r2SCAN with HSE06's shift predicts that amorphous Hf77Nb16Si7 oxide (remark: a learned potential made the glass) has a calculated band gap energy by the Tauc method of 4.40 eV and a n(633 nm) of 2.062. r2SCAN with HSE06's shift predicts that amorphous Ge48S6Se46 (remark: a learned potential made the glass; this method failed a lab check: Tauc gap, between like materials) has a calculated band gap energy by the Tauc method of 0.888 eV. r2SCAN with HSE06's shift predicts that amorphous Zr0.69Ta0.31O2.155 (remark: a learned potential made the glass) has a calculated band gap energy by the Tauc method of 4.88 eV and a n(633 nm) of 2.166. r2SCAN with HSE06's shift predicts that amorphous Si0.84B0.16OxNy (N/(N+O) = 0.59) (remark: a learned potential made the glass) has a calculated band gap energy by the Tauc method of 5.12 eV and a n(633 nm) of 1.804. r2SCAN with HSE06's shift predicts that amorphous Sb59Se41 (remark: a learned potential made the glass; this method failed a lab check: Tauc gap, between like materials) has a calculated band gap energy by the Tauc method of 0.526 eV. r2SCAN with HSE06's shift gives amorphous Ge18Si16Sn6Te60 (remark: a learned potential made the glass; this method failed a lab check: Tauc gap, between like materials) a calculated band gap energy by the Tauc method of 0.695 eV. r2SCAN with HSE06's shift gives amorphous Si0.56B0.44OxNy (N/(N+O) = 0.11) (remark: a learned potential made the glass) a calculated band gap energy by the Tauc method of 5.86 eV and a n(633 nm) of 1.495. r2SCAN with HSE06's shift gives amorphous As29Ge19Se30Si22 (remark: a learned potential made the glass; this method failed a lab check: Tauc gap, between like materials) a calculated band gap energy by the Tauc method of 0.948 eV. r2SCAN with HSE06's shift predicts that amorphous Al0.42Hf0.3Lu0.28O1.65 (remark: a learned potential made the glass) has a calculated band gap energy by the Tauc method of 5.69 eV and a n(633 nm) of 1.894. r2SCAN with HSE06's shift predicts that amorphous Si0.85Ca0.15OxNy (N/(N+O) = 0.52) (remark: a learned potential made the glass) has a calculated band gap energy by the Tauc method of 5.11 eV and a n(633 nm) of 1.811. r2SCAN with HSE06's shift predicts that amorphous Ge44S32Te24 (remark: a learned potential made the glass; this method failed a lab check: Tauc gap, between like materials) has a calculated band gap energy by the Tauc method of 0.842 eV. r2SCAN with HSE06's shift predicts that amorphous Sb26Ge12S37Se25 (remark: a learned potential made the glass; this method failed a lab check: Tauc gap, between like materials) has a calculated band gap energy by the Tauc method of 1.87 eV. r2SCAN with HSE06's shift predicts that amorphous Ga0.3Te0.3Ge0.2Sb0.2 (remark: a learned potential made the glass; this method failed a lab check: Tauc gap, between like materials) has a calculated band gap energy by the Tauc method of 0.469 eV. r2SCAN with HSE06's shift gives amorphous Ag21Se54Si25 (remark: a learned potential made the glass; this method failed a lab check: Tauc gap, between like materials) a calculated band gap energy by the Tauc method of 1.87 eV. r2SCAN with HSE06's shift gives amorphous Al0.5Te0.5O1.75 (remark: a learned potential made the glass) a calculated band gap energy by the Tauc method of 3.96 eV and a n(633 nm) of 1.932. r2SCAN with HSE06's shift gives amorphous Hf60Al40 oxide (remark: a learned potential made the glass) a calculated band gap energy by the Tauc method of 5.60 eV and a n(633 nm) of 1.982. r2SCAN with HSE06's shift predicts that amorphous Bi38Ba29La23Nb10 oxide (remark: a learned potential made the glass) has a calculated band gap energy by the Tauc method of 3.51 eV and a n(633 nm) of 2.061. r2SCAN with HSE06's shift gives amorphous Si0.47Hf0.32Y0.21O1.895 (remark: a learned potential made the glass) a calculated band gap energy by the Tauc method of 6.02 eV and a n(633 nm) of 1.777. r2SCAN with HSE06's shift predicts that amorphous In0.56Sn0.25W0.19O1.91 (remark: a learned potential made the glass) has a calculated band gap energy by the Tauc method of 3.21 eV and a n(633 nm) of 2.075. r2SCAN with HSE06's shift gives amorphous Hf0.82Al0.18O1.91 (remark: a learned potential made the glass) a calculated band gap energy by the Tauc method of 5.50 eV and a n(633 nm) of 2.043. r2SCAN with HSE06's shift predicts that amorphous Bi0.12Te0.88O1.94 (remark: a learned potential made the glass) has a calculated band gap energy by the Tauc method of 3.50 eV and a n(633 nm) of 2.221. r2SCAN with HSE06's shift predicts that amorphous Zr63Al27Hf10 oxide (remark: a learned potential made the glass) has a calculated band gap energy by the Tauc method of 5.22 eV and a n(633 nm) of 2.095. r2SCAN with HSE06's shift gives amorphous La0.55Al0.45O1.5 (remark: a learned potential made the glass) a calculated band gap energy by the Tauc method of 5.50 eV and a n(633 nm) of 1.899. r2SCAN with HSE06's shift gives amorphous Sn80In12Zn8 oxide (remark: a learned potential made the glass) a calculated band gap energy by the Tauc method of 2.21 eV and a n(633 nm) of 2.080. r2SCAN with HSE06's shift gives amorphous Ge13S36Sb51 (remark: a learned potential made the glass; this method failed a lab check: Tauc gap, between like materials) a calculated band gap energy by the Tauc method of 0.437 eV. r2SCAN with HSE06's shift gives amorphous Si0.56Mg0.44O1.56 (remark: a learned potential made the glass) a calculated band gap energy by the Tauc method of 5.90 eV and a n(633 nm) of 1.585. r2SCAN with HSE06's shift gives amorphous Sb44S56 (remark: a learned potential made the glass; this method failed a lab check: Tauc gap, between like materials) a calculated band gap energy by the Tauc method of 1.56 eV. r2SCAN with HSE06's shift gives amorphous As33S14Se53 (remark: a learned potential made the glass; this method failed a lab check: Tauc gap, between like materials) a calculated band gap energy by the Tauc method of 1.62 eV. r2SCAN with HSE06's shift predicts that amorphous Si0.36La0.14Te0.5O1.93 (remark: a learned potential made the glass) has a calculated band gap energy by the Tauc method of 3.93 eV and a n(633 nm) of 1.917. r2SCAN with HSE06's shift gives amorphous Ge40As21Te39 (remark: a learned potential made the glass; this method failed a lab check: Tauc gap, between like materials) a calculated band gap energy by the Tauc method of 0.407 eV. r2SCAN with HSE06's shift predicts that amorphous Ta85Ba8Hf7 oxide (remark: a learned potential made the glass) has a calculated band gap energy by the Tauc method of 4.76 eV and a n(633 nm) of 2.057. r2SCAN with HSE06's shift predicts that amorphous Al31Si25Ti25B19 oxide (remark: a learned potential made the glass) has a calculated band gap energy by the Tauc method of 4.38 eV and a n(633 nm) of 1.738.